Computed values

1L-AlOCl/1L-BiITe | HSE06 with r²SCAN's spin-orbit shift | computed band gap of the bottom layer: 1.17 eV | computed band gap of the top layer: 7.51 eV
cubic Nb$_3$Ge(111)/trigonal HfSe$_2$(0001) | r²SCAN+rVV10 with HSE06 band edges (remark: this method failed a lab check: a barrier's change between two metals on one substrate) | n-type SBH: 0.179 eV | p-type SBH: 0.820 eV
Fd-3m Si(111) on R-3m RbErO2(10-14) | r²SCAN+rVV10 | minimum distance across the interface d$_{min}$: 1.68 angstrom
P4/mmm FePt(001) on F-43m ZnTe(100) | r²SCAN+rVV10 (remark: this method failed a lab check: work of separation) | ideal work of separation: 2.06 J/m^2